Computed values

Formula; Symmetry; Case; Theory; Remark; Defect formation enthalpy ΔHf [eV]
Ag5F3Br2; C2/m, #12; neutral Ag self-interstitial (Ag_i), vs. pure elements, 30 atoms/cell; DFT-r2SCAN; -; 1.1
SnGe2Si5; I-42m, #121; neutral Si on the Ge site (Si_Ge), vs. pure elements, 32 atoms/cell; DFT-HSE06; doubtful: it includes the strain energy of another functional's geometry; 0.0
Al2NiPtTi2; P-6m2, #187; neutral Ti on the Pt site (Ti_Pt), vs. pure elements, 36 atoms/cell; DFT-PBEsol; doubtful; 2.2
Zn2Pd3Ti; P4/mmm, #123; neutral Ti vacancy (V_Ti), vs. pure elements, 24 atoms/cell; DFT-PBEsol; -; 2.3
SnPb2SeTe2; P1, #1; neutral Pb on the Sn site (Pb_Sn) (next to 1 Se and 5 Te), vs. pure elements, 24 atoms/cell; DFT-HSE06; doubtful: it includes the strain energy of another functional's geometry; -0.4
ceria (CeO2); -; neutral O self-interstitial (O_i), O-rich limit, 48-atom supercell; DFT-r2SCAN; doubtful: it includes the strain energy of another functional's geometry; 1.9
MoW3; P4/mmm, #123; neutral W vacancy (V_W) (next to 4 Mo and 4 W), W-rich limit, 32-atom supercell; PET-OMat-S (machine-learned potential); -; 3.2
CuNi3S8; R-3, #148; neutral S vacancy (V_S) (next to 1 Cu, 2 Ni and 1 S), vs. pure elements, 24 atoms/cell; MACE-MPA-0 (machine-learned potential); -; 0.7
Ag7Au4; P-6m2, #187; neutral Au vacancy (V_Au) (10-fold site), Au-rich limit, 33-atom supercell; TM; doubtful: it includes the strain energy of another functional's geometry; 1.2
IrAsTe; P213; neutral As vacancy, 48-atom cell, from the pure elements; BEEF-vdW; doubtful: it includes the strain energy of another functional's geometry; 3.3
GaCo4Fe3; P4/mmm, #123; neutral Fe vacancy (V_Fe) (site 3 of 3), vs. pure elements, 32 atoms/cell; PET-OMat-S (machine-learned potential); -; 2.1
Si4C3Ge; Pmc21; neutral Ge vacancy, 32-atom cell, from the pure elements; BEEF-vdW; -; 2.7
ZnLa2O2; I4/mmm, #139; neutral O vacancy (V_O), vs. pure elements, 25 atoms/cell; DFT-r2SCAN; -; 6.2
Mo5V3N8; P-3m1, #164; neutral Mo vacancy (Vac_Mo) (site 2 of 3), vs. pure elements, 32 atoms/cell; PET-OMat-S (machine-learned potential); -; 1.5
RuTaSi; P21/m, #11; neutral Ta vacancy (V_Ta) (next to 7 Ru and 5 Si), vs. pure elements, 36 atoms/cell; DFT-r2SCAN; -; 3.2
Y6GeP2Se3; P-1; neutral P vacancy, 36-atom cell, from the pure elements; PET-OMat-S (machine-learned potential); -; 4.0